Computed values

When magnesium(10-11) (P6₃/mmc) on top of holmium nitride (100) (Fm-3m) is calculated with r²SCAN+rVV10, the shortest distance across is 2.14 Å and the interface dipole is 1.12 eV.
When silver(110) (Fm-3m) on top of calcium stannate (001) (Pnma), fit 2 is calculated with r²SCAN+rVV10, the shortest distance across is 2.18 Å and the interface dipole is -0.309 eV.
When chromium(100) (Im-3m) on top of ruthenium monosilicide (100) (P2₁3) is calculated with r²SCAN+rVV10, the shortest distance across is 2.41 Å and the interface dipole is -0.908 eV.
We ran r²SCAN+rVV10 on Fm-3m LuS(100) on I-4 ZnGa2S4(100) and found that its shortest distance across is 2.67 Å and its interface dipole is -2.42 eV.
We ran r²SCAN+rVV10 on copper(111) (Fm-3m) on top of calcium carbonate (0001) (R-3c) and found that its shortest distance across is 2.21 Å and its interface dipole is 0.694 eV.
When strontium orthotitanate (001) (I4/mmm) on top of germanium(100) (Fd-3m) is calculated with r²SCAN+rVV10, the shortest distance across is 1.96 Å and the interface dipole is -3.34 eV.
We ran r²SCAN+rVV10 on Fm-3m Ir(111) on P-3m1 SrMg2N2(10-11), fit 3 and found that its shortest distance across is 1.93 Å and its interface dipole is 3.09 eV.
When copper(110) (Fm-3m) on top of manganese telluride (10-12) (P6₃/mmc) is calculated with r²SCAN+rVV10, the shortest distance across is 2.44 Å and the interface dipole is 0.404 eV.
When bismuth oxychloride (001) (P4/nmm) on top of strontium bismuth tantalate (100) (Cmc2₁) is calculated with r²SCAN+rVV10, the shortest distance across is 2.90 Å and the interface dipole is -0.628 eV.
We ran r²SCAN+rVV10 on ZrIr₃(110) (Pm-3m) on top of lanthanum zirconate (110) (Fd-3m) and found that its shortest distance across is 2.05 Å and its interface dipole is 0.810 eV.
When Ru₂Si(001) (Pnma) on top of yttrium oxyfluoride (0001) (R-3m) is calculated with r²SCAN+rVV10, the shortest distance across is 2.45 Å and the interface dipole is 0.664 eV.
When ruthenium dioxide (101) (P4₂/mnm) on top of germanium dioxide (101) (P4₂/mnm) is calculated with r²SCAN+rVV10, the shortest distance across is 1.90 Å and the interface dipole is -1.32 eV.
We ran r²SCAN+rVV10 on Fm-3m Ir(100) on I41/a CaMoO4(001) and found that its shortest distance across is 2.02 Å and its interface dipole is 1.25 eV.
We ran r²SCAN+rVV10 on Fd-3m SrPd2(100) on Fd-3m Si(100) and found that its shortest distance across is 2.34 Å and its interface dipole is -0.972 eV.
We ran r²SCAN+rVV10 on P-3m1 Ta2C(0001) on P-3m1 CaMg2N2(0001), fit 2 and found that its shortest distance across is 1.91 Å and its interface dipole is 2.31 eV.
When Pm-3m RuAl(100) on P41212 TeO2(101) is calculated with r²SCAN+rVV10, the shortest distance across is 1.99 Å and the interface dipole is -0.573 eV.